[HSE] Al2O3 on GaN(0001), Ga atom (bonded to 3 N at 1.88 to 1.89 Å; 2.4 Å from the defect's centre; 1.2 Å into the GaN from the interface at the Ga face (0001) of GaN) at an O vacancy (charge +2; 1.1 Å into the amorphous Al2O3 from the interface at the Ga face (0001) of GaN) in a stack (remark: one small model of the interface; the glass has partly ordered; includes a wider rearrangement of the stack): IAO-derived net atomic charge q(Ga) in the ground state = 0.94 e
[HSE] amorphous SiO2 on an amorphous InGaZnO4 substrate, Ga atom (bonded to 4 O at 1.81 to 2.05 Å and 1 Cl at 2.39 Å; bonded to the added Cl; 2.4 Å into the amorphous InGaZnO4 from the interface) at an O vacancy with added Cl (charge +1; 3.3 Å into the amorphous InGaZnO4 from the interface) in a stack (remark: one small model of the interface; includes a wider rearrangement of the stack): IAO-derived net atomic charge q(Ga) in the ground state = 1.03 e
[HSE] Si3N4/Al0.25Ga0.75N structure with polar interfaces, Ga atom (bonded to 4 N at 1.91 to 1.94 Å; 1.9 Å from the defect's centre; 1.5 Å into the Al0.25Ga0.75N from the interface at the N face (000-1) of Al0.25Ga0.75N) at an N dangling bond (backed by three Ga) (charge 0; spin moment 1 μB; 1.0 Å into the Al0.25Ga0.75N from the interface at the N face (000-1) of Al0.25Ga0.75N) in a stack (remark: one small model of the interface): IAO-derived net atomic charge q(Ga) in the ground state = 0.90 e
[HSE] Al2SiO5/GaN(0001), Ga atom (bonded to 3 N at 1.90 to 1.94 Å and 1 S at 2.25 Å; bonded to the added S; 1.6 Å into the GaN from the interface at the N face (000-1) of GaN) at an N dangling bond (backed by three Ga) with S in place of the N (charge 0; 0.6 Å into the GaN from the interface at the N face (000-1) of GaN) in a stack (remark: one small model of the interface): IAO-derived net atomic charge q(Ga) in the ground state = 0.74 e